When the reaction HfCl4 → HfCl3* + Cl* at a full inhibitor layer of aniline (bound by aniline → C6H6N* + H*; 1.4 per nm²) on SiO2 (amorphous, dried, strained exposed Si, 1.4 free OH/nm²) (1.45 nm² cell, gas at 10 Pa) is calculated with transition-state theory on HSE06-D3(BJ)//r2SCAN+rVV10 (remark: not checked against measurements; an unconfirmed saddle; one patch of a glass that a learned potential made; the slab has a lower form; with estimated vibrations), the log10 of the rate constant from the adsorbed state in s⁻¹ at 250 °C is -0.1.
When the reaction O-H* + MoO2Cl2 → O-MoO2Cl* + HCl at a full inhibitor layer of 1-octanethiol (bound by OctSH + OH* → C8H17S* + H2O; 4.5 per nm²), less one molecule per cell, on amorphous Al2O3 with 7.2 OH per 100 Å² of surface (1.11 nm² cell, gas at 10 Pa) is calculated with transition-state theory on HSE06-D3(BJ)//r2SCAN+rVV10 (remark: not checked against measurements; one patch of a glass that a learned potential made; the slab has a lower form; with estimated vibrations), the log10 of the rate constant from the adsorbed state in s⁻¹ at 400 °C is 4.7.
We ran transition-state theory on HSE06-D3(BJ)//r2SCAN+rVV10 on the reaction Mo(CO)6 → MoC6O6(NH2)* (in which the surface's Si-N bond parts, with what it took from the surface in brackets) at a full inhibitor layer of acetic acid (bound by AcOH + NH2* → C2H3O2* + NH3; 4.3 per nm²) on amorphous Si3N4 surface with 4.3 NH2 nm⁻² and 4.3 NH nm⁻² (1.16 nm² cell, gas at 10 Pa) (remark: not checked against measurements; its edge-sharing tetrahedra may be unusually reactive; one patch of a glass that a learned potential made; the slab has a lower form; with estimated vibrations) and found that its log10 of the rate constant from the adsorbed state in s⁻¹ at 250 °C is -3.9.
When the reaction [C2H5O]* + HfCp(NMe2)3 → NMe2* + [C2H5O]Hf(C5H5)(NMe2)2 (HfCp(NMe2)3 = (cyclopentadienyl)tris(dimethylamido)hafnium) at a full inhibitor layer of ethanol (bound by EtOH + OH* → C2H5O* + H2O; 5.9 per nm²) on amorphous HfO2 with 6.7 OH per nm² (1.19 nm² cell, gas at 10 Pa) is calculated with transition-state theory on optB88-vdW//r2SCAN+rVV10 (remark: not checked against measurements; a higher saddle may lie on the way; from a constrained structure, not a true saddle; one patch of a glass that a learned potential made; the constraint may raise the top; with estimated vibrations), the log10 of the rate constant from the adsorbed state in s⁻¹ at 250 °C is -22.9.
We ran transition-state theory on rev-vdW-DF2//r2SCAN+rVV10 on the reaction Hf(NMe2)4 → C8H23HfN4* + H* (by C-H scission; Hf(NMe2)4 = tetrakis(dimethylamido)hafnium) at a full inhibitor layer of butylphosphonic acid (bound by BuPO3H2 → PC4H10O3* + ½ H2; 5.4 per nm²), less one molecule per cell, on bare W(110) (1.48 nm² cell, gas at 10 Pa) (remark: not checked against measurements; from a constrained structure, not a true saddle; the reference layer relaxed to a lower form; with estimated vibrations) and found that its log10 of the rate constant from the adsorbed state in s⁻¹ at 250 °C is -34.2.